compound	space group	method	average Ga-site bond length (4 nearest neighbors) [Å]
Ga3B2As4Sb	Cm	r2SCAN	2.441
GaBiS	C2/m	r²SCAN+D3(BJ)	2.465
monoclinic Ga1 Sb2 Se1	C2/m, no. 12	PBEsol	2.551